DFT results

Q: What does HISS give for Se substituting for Te (site 3 of 3) in SnGe5S3Te3 (P1) (1 in 12)?
A: The calculated largest gap near EF is 0.768 eV and the calculated energy gap between occupied and unoccupied states is 0.768 eV.

Q: What does rev-vdW-DF2 give for a neutral S vacancy (site 4 of 8) in TaWV2S8 (P3m1) (36-atom cell)?
A: The D(E) averaged from about 0.4 eV below to about 0.4 eV above EF is 0.466 states/eV per atom, the spin polarization near the Fermi level is -12.61 %, the net spin magnetization integrated over the cell is 4.834 Bohr magnetons and the largest on-site spin moment is 0.764 Bohr magnetons.

Q: What does DFT (LDA) give for substitutional Ge on the In site (6-fold site) in inverse spinel MgIn2O4 (Imma, orthorhombic) (1 out of 8) (remark: doubtful: it includes the strain energy of another functional's geometry)?
A: The ΔE_sub is 0.19 eV.

Q: What does DFT-r2SCAN give for Be4CdTe5 (100) (I-4m2, tetragonal) (film 8.1 angstroms in thickness)?
A: The IP is 5.12 eV.

Task: estimate the DFT-r2SCAN result for a (010) film of Li2PbO3 (about 14 Å thick, with Sn for the outermost Pb).
Answer: IP 6.08 eV

Task: estimate the DFT-r2SCAN result for Fe2Pt2Ni5 (001) (C2/m, monoclinic) (film 12.5 angstroms in thickness).
Answer: average nearest-neighbor distance 2.469 angstrom, slab thickness between the outermost nuclei 10.41 angstrom and smallest interatomic separation 2.422 angstrom

Q: What does DFT-HSE06 give for a neutral In vacancy defect (site 1 of 2) in InAl2Sb3 (Pm, monoclinic) (supercell size: 24 atoms, reference: pure elements) (remark: doubtful: it includes the strain energy of another functional's geometry)?
A: The E_form is 3.14 eV.

Q: What does N12 give for Ti2NiP (100) (P21/m, monoclinic) (film 9.1 angstroms in thickness)?
A: The surface energy per unit area is 2.38 J/m^2.

Task: estimate the DFT-HSE06 result for substitutional Pt on the Ni site (site 1 of 2) in HfTaNi6 (P-6m2, hexagonal) (1 out of 18).
Answer: ΔE_sub -0.96 eV

Task: estimate the r²SCAN+D3(BJ) result for ScO2 (010) (C2/m, monoclinic) (film 6.7 angstroms in thickness).
Answer: electron affinity 1.58 eV

Task: estimate the DFT-HSE06 result for substitutional Ti on the Hf site in HfZr2MoN4 (P3m1, trigonal) (1 out of 4) (remark: doubtful: it includes the strain energy of another functional's geometry).
Answer: ΔE_sub -0.10 eV

Q: What does DFT-r2SCAN give for ordered Sn0.2Ge0.8S0.4Se0.6 (11-20) (R3m, rhombohedral) (film 7.8 angstroms in thickness) (remark: doubtful: it includes the strain energy of another functional's geometry)?
A: The surface energy per unit area is 0.13 J/m^2.

Task: estimate the DFT-PBEsol result for Sc2Zr3C4 (C2/m, monoclinic).
Answer: formation enthalpy -0.77 eV/atom

Q: What does PET-OMAD-S (machine-learned potential) give for a neutral Se vacancy defect (next to 1 Sn and 2 Ta) in TaSn2S4Se2 (P1, triclinic) (supercell size: 36 atoms, reference: pure elements) (remark: doubtful: it includes the strain energy of another functional's geometry)?
A: The E_form is 1.44 eV.

Task: estimate the vdW-DF3-opt2 result for ordered Ga0.4Al0.6As (010) (Cm, monoclinic) (film 8.0 angstroms in thickness) (remark: doubtful: it includes the strain energy of another functional's geometry).
Answer: surface energy per unit area 0.82 J/m^2

Q: What does DFT (LDA) give for an isolated sheet of TiAsS4 (P2/m, monoclinic) (1L)?
A: The WF is 6.29 eV.

Q: What does HISS give for substitutional Ti on the Hf site in ScHfZr6 (Amm2, orthorhombic) (1 out of 4)?
A: The D(E) averaged from about 0.4 eV below to about 0.4 eV above EF is 0.537 states/eV per atom.

Q: What does DFT-r2SCAN give for Rb2TeSe2 (Cmc21, orthorhombic) (remark: doubtful)?
A: The electron effective mass m* is 0.52 m₀.

Q: What does DFT-HSE06 give for SrCaSnPbTe4 (P2/m, monoclinic)?
A: The V/N is 34.5 Å³ per atom.

Task: estimate the DFT-HSE06 result for a neutral Sb vacancy defect (site 3 of 3) in In6P2AsSb3 (Pmm2, orthorhombic) (supercell size: 24 atoms, reference: pure elements) (remark: doubtful: it includes the strain energy of another functional's geometry).
Answer: E_form 2.41 eV

Q: What does DFT-HSE06 give for ordered CrTa0.5Nb0.5F6 (I4/mmm, tetragonal)?
A: The net magnetization is 0.25 μ_B/atom.

Task: estimate the DFT-HSE06 result for substitutional Ta on the Zr site in ZrNbCo4 (F-43m, cubic) (1 out of 4) (remark: doubtful: it includes the strain energy of another functional's geometry).
Answer: ΔE_sub -0.14 eV

Q: What does DFT-PBEsol give for substitutional P on the O site (site 3 of 4) in Ba4Zr3O10 (I4/mmm, tetragonal) (1 out of 20)?
A: The ΔE_sub is 5.74 eV.

Q: What does DFT-HSE06 give for a neutral Ti-on-Al antisite (next to 8 Al and 4 Mo) in Ti2MoAl5 (P4/mmm) (32-atom cell, from the pure elements) (remark: doubtful: it includes the strain energy of another functional's geometry)?
A: The E_form is -0.60 eV.